| Formula | Method | Remark | Result |
|---|---|---|---|
| Cu₂ZnGeSe₄(103)/AgAlS₂(103) | r²SCAN+rVV10 with HSE06 band edges | - | VBO (Cu₂ZnGeSe₄ relative to AgAlS₂) 1.36 eV; CBO (Cu₂ZnGeSe₄ relative to AgAlS₂) -1.04 eV |
| Cu₃Al(100)/CsICl₂(112̄0) interface | r²SCAN+rVV10 | this method failed a lab check: work of separation | work per unit area to separate the interface into two free surfaces 1.16 J m-2 |
| Sr₂PdO₃(001)/GaS(0001) interface | r²SCAN+rVV10 | - | work per unit area to separate the interface into two free surfaces 0.36 J m-2; smallest cross-interface atomic separation 3.10 Å; interface dipole potential step ΔV -0.78 eV |
| BiGaO₃(001)/MgS(100) interface | r²SCAN+rVV10 | - | work per unit area to separate the interface into two free surfaces 0.99 J m-2; smallest cross-interface atomic separation 1.98 Å; interface dipole potential step ΔV 0.04 eV |
| B₀.₆Ga₀.₄O₁.₅ gate dielectric on ML MoS₂ | r2SCAN | a learned potential made the glass; this method failed its lab check | insulator density 2.919 g/cm^3; insulator's high-frequency relative permittivity ε_∞ 2.429 |
| Al₂O₃ with a crystalline MoAlN₂ metal gate, with 4.5 O/nm² at the interface | r²SCAN with HSE06 band edges | a learned potential made the glass; doubtful | p-type SBH 3.471 eV |
| amorphous Si0.6Hf0.4O2 on SiGe | r²SCAN with hybrid band edges, after melting in r²SCAN | this method failed its lab check | conduction band offset (barrier for electrons) 2.784 eV; valence band offset (barrier for holes) 4.316 eV |
| TiSi(001)/hexagonal CdS(112̄0) interface | r²SCAN+rVV10 | this method failed a lab check: work of separation | work per unit area to separate the interface into two free surfaces 1.14 J m-2 |
| tetragonal ZrO₂(101)/Bi₂Se₃(0001) interface | r²SCAN+rVV10 | - | work per unit area to separate the interface into two free surfaces 0.30 J m-2; smallest cross-interface atomic separation 3.10 Å; interface dipole potential step ΔV 0.14 eV |
| Pb(100)/CoPt(001) interface | r²SCAN+rVV10 | - | work per unit area to separate the interface into two free surfaces 2.50 J m-2; smallest cross-interface atomic separation 2.67 Å; contact potential difference -1.33 eV |
| Hf₀.₇Nb₀.₃O₁.₅₆N₀.₃₉ gate dielectric on GaN | r2SCAN | a learned potential made the glass | insulator density 7.808 g/cm^3; insulator's high-frequency relative permittivity ε_∞ 4.992 |
| SbI₃/MoSi₂N₄ van der Waals heterostructure | r²SCAN+rVV10 with HSE06 band edges | this method failed a lab check: barrier for holes | VBO (MoSi₂N₄ relative to SbI₃) 0.473 eV |
| P4/mmm FePt(101) on C2/c Y2SiO5(11-1) | r²SCAN+rVV10 | this method failed a lab check: work of separation | work per unit area to separate the interface into two free surfaces 1.38 J m-2 |
| Pt2Si on AlAs(001) | r²SCAN with HSE06 band edges | this method failed a lab check: a barrier's change between two contacts on one III–V crystal; this method failed a lab check: a barrier's change between two nitrides or other such compounds on Si or Ge | n-type SBH 1.23 eV; p-type SBH 0.76 eV |
| TiSi₂ contact on AlN(0001) | r²SCAN with HSE06 band edges | this method failed its lab check | n-type SBH 2.43 eV; p-type SBH 3.18 eV |
| NbSi₂ contact on AlGaN₂(101̄0) | r2SCAN | - | specific interfacial energy 1.95 J m-2 |
| Al₂O₃ with a largely disordered CaNb metal gate, with 4.5 O/nm² at the interface | r²SCAN with HSE06 band edges | a learned potential made the glass; doubtful | p-type SBH 5.176 eV |
| HfSe3 on CdI2 | r²SCAN+rVV10 | - | E_bind 12.39 meV/Å^2; interlayer spacing 3.693 Å; potential step due to the interface dipole 0.01 eV |
| P6/mmm MgB2(0001) on I41/amd TiO2(112) | r²SCAN+rVV10 with HSE06 band edges | this method failed a lab check: a barrier's change between two metals on one substrate | n-type SBH 0.22 eV; p-type SBH 3.37 eV |
| CoSn₂(101)/NbRuSb(110) stack | r²SCAN+rVV10 with HSE06 band edges | this method failed a lab check: a barrier's change between two metals on one substrate | n-type SBH 0.21 eV; p-type SBH 0.79 eV |
| ML MoSe₂/Pd(100) interface | r²SCAN+rVV10 with HSE06 band edges | this method failed a lab check: a barrier's change between two contacts, against spectra | n-type SBH 1.00 eV; p-type SBH 0.805 eV |
| WSi₂(001)/Y₂SiO₅(101̄) interface | r²SCAN+rVV10 | this method failed a lab check: work of separation | work per unit area to separate the interface into two free surfaces 1.36 J m-2 |
| Pt(111)/LaGaO₃(110) interface | r²SCAN+rVV10 | - | smallest cross-interface atomic separation 2.05 Å; interface dipole potential step ΔV 1.56 eV |
| ferroelectric orthorhombic HfO₂(100)/TiC(100) interface | r²SCAN+rVV10 | an idealized interface; this method failed its lab check | inverse interfacial capacitance density including ionic relaxation 0.6 m²/F; added EOT (electronic + ionic response) 0.2 Å |